Simulation summary

SrCaN4 (space group C2, no. 5) was studied in vdW-DF3-opt1, where its electronic DOS in a window of about ±0.2 eV centered on the Fermi energy equals 0.435 states/eV per atom.
TaNbB3 (space group Amm2, no. 38) (uniaxial [010] strain of +0.5%) was studied in DFT (r2SCAN), where its electronic DOS in a window of about ±0.2 eV centered on the Fermi energy equals 0.252 states/eV per atom, its ΔE vs. the undeformed cell equals 0.306 meV/atom and its uniaxial stress (tension positive) equals 2.022 GPa.
Co2Sn3 (space group P6_3/mmc, no. 194) was studied in DFT-PBEsol, where its electronic DOS in a window of about ±0.2 eV centered on the Fermi energy equals 0.738 states/eV per atom.
Within HSE12, NbIr2 (space group Fd-3m) is found to have an electronic DOS in a window of about ±0.2 eV centered on the Fermi energy of 1.038 states/eV per atom.
ZrPtSe4 (space group P2/m, no. 10) was studied in DFT (LDA), where its electronic DOS in a window of about ±0.2 eV centered on the Fermi energy equals 0.082 states/eV per atom.
Experimentally, FeS (hexagonal) has an ordered moment of 4 μB (for Fe, neutron diffraction). FeS (space group P-6m2) was studied in MS1 (remark: not the ground state), where its electronic DOS in a window of about ±0.2 eV centered on the Fermi energy equals 0.475 states/eV per atom, its average electron speed at the Fermi level equals 2.721 10⁵ m/s, its near-E_F spin polarization equals -27.92 % and its maximum spin magnetic moment on a single atom equals 3.487 μB.
Within DFT (r2SCAN), YFeIn (space group C2/m, no. 12) (P = 2 GPa) is found to have an electronic DOS in a window of about ±0.2 eV centered on the Fermi energy of 0.689 states/eV per atom, a near-E_F spin polarization of -15.50 % and a maximum spin magnetic moment on a single atom of 1.589 μB.
Ti4AlC2Te (space group P-6m2) was studied in DFT (LDA), where its electronic DOS in a window of about ±0.2 eV centered on the Fermi energy equals 0.308 states/eV per atom.